| Compound | Symmetry | Functional | Result |
|---|---|---|---|
| HfCaCl$_6$ | P$\bar{3}$1c, #163 | r2SCAN+rVV10 | m$_h$* (ab plane) 4.4 m₀; hole mass parallel to the c-axis 0.93 m₀ |
| Ba2IrZnN | P4/mmm | r2SCAN+rVV10 | reflectance dip wavelength 650 nm; reflectance at the dip 45 % |
| Zr$_2$Se$_2$S | C2/m, #12 | r2SCAN meta-GGA | modulus of elasticity in shear 43.9 GPa; Young's modulus 111 GPa; Poisson's ratio (μ) 0.26; crystallographic density D$_x$ 5.56 g/cm3; bulk modulus 77.3 GPa; Ranganathan–Ostoja-Starzewski anisotropy index 0.83 |
| Fr3MoF8 | I-42m | r2SCAN+U | net magnetization 0.1 μB per atom |